First-principles data

HgCa4Se5 (space group R3m, no. 160) by r2SCAN => shear modulus 6 GPa, Young's modulus 17 GPa
ZrMoSi (space group Pnma) by r2SCAN => shear modulus 107 GPa, Young's modulus 270 GPa
B2 AlPd (space group Pm-3m, no. 221) by r2SCAN => shear modulus 60 GPa, Young's modulus 161 GPa
zirconium carbosulfide MAX phase by r2SCAN => shear modulus 120 GPa, Young's modulus 293 GPa
In7Cs2Sb (space group P-4m2, no. 115) by r2SCAN+rVV10 => shear modulus 13 GPa, Young's modulus 34 GPa
NbCsN2 (space group Fd-3m, no. 227) by r2SCAN => shear modulus 34 GPa, Young's modulus 91 GPa
YAlO3 (yttrium orthoaluminate) (space group Pnma, no. 62) by r2SCAN => shear modulus 125 GPa, Young's modulus 314 GPa
BaYZn2Ge2 (space group P63/mmc) by r2SCAN => shear modulus 45 GPa, Young's modulus 110 GPa
Fe2V4O13 (iron tetrapolyvanadate) (space group P2_1/c, no. 14) by r2SCAN+U => shear modulus 29 GPa, Young's modulus 70 GPa
Lu5Ni2Pb (space group I4/mcm) by r2SCAN => shear modulus 20 GPa, Young's modulus 55 GPa
TlCdZr6 (space group Fm-3m, no. 225) by r2SCAN => shear modulus 50 GPa, Young's modulus 129 GPa
CuGeAsS (space group Pmn2_1, no. 31) by r2SCAN => shear modulus 40 GPa, Young's modulus 101 GPa